Calculated properties

Formula & Space group & Theory & Result \\
\hline
tetragonal MgNb2 & I4/mmm, #139 & r2SCAN & elastic modulus C13 59.12 GPa; elastic modulus C33 92.66 GPa; elastic modulus C44 39.69 GPa; νH 0.310; longitudinal wave velocity of the polycrystalline aggregate 4.888 km s⁻¹; transverse elastic wave velocity in the polycrystal 2.563 km s⁻¹ \\
KNaLiCu3P2 & R3m & PET-MAD-S 1.6+D3(BJ) (machine-learned potential) & elastic modulus C44 36.42 GPa; νH 0.273; longitudinal wave velocity of the polycrystalline aggregate 4.554 km s⁻¹; transverse elastic wave velocity in the polycrystal 2.544 km s⁻¹; Debye temperature (elastic) 322.3 K \\